Calculations on a C atom (in C6H16HfN2; bonded to 3 H and C; one of 2 alike) of the adsorbed product of the step O-H* + O-Hf(NEtMe)3* → (O)2Hf(NEtMe)2* + HNEtMe (earlier: Hf(NEtMe)4 binds at O-H and loses NEtMe as HNEtMe) on am-SiO2 with a surface OH concentration of 4.1 per nm² (adsorbed at a surface density of 0.69 × 10¹⁴ per cm²) with HSE06 ΔSCF on r2SCAN+rVV10 geometries (remark: not checked against measurements; one small patch, and a learned potential made the glass; the surface is metastable, as it has a lower form; the product may have lower forms) yield a C 1s BE shift referenced to C attached to 3 H and one C in TEMAHf vapor of -0.29 eV.